Computed values

Crystal & System & Method & Result \\
\hline
gaseous Hf(MeCp)2Me(OMe) & name: methoxo(methyl)bis(methylcyclopentadienyl)hafnium & ωB97X-D3(BJ) & minimum center–ligand bond length r(Hf–C) 2.266 Å; longest center-to-ligand Hf–C distance 2.546 Å; Hf–O distance 1.948 Å; smallest C-Hf-MeCp angle 104 degrees; largest C-Hf-MeCp angle 105 degrees; θ(C–Hf–O) 97 deg \\
gaseous HfCp2(OMe) & name: bis(cyclopentadienyl)(methoxo)hafnium & ωB97X-D3(BJ) & minimum center–ligand bond length r(Hf–C) 2.454 Å; longest center-to-ligand Hf–C distance 2.542 Å; Hf–O distance 1.955 Å; cyclopentadienyl–hafnium–cyclopentadienyl angle 133 deg; lowest value of ∠Cp_cent–Hf–O 111 deg; widest angle at hafnium between a cyclopentadienyl ring centroid and oxygen 115 deg \\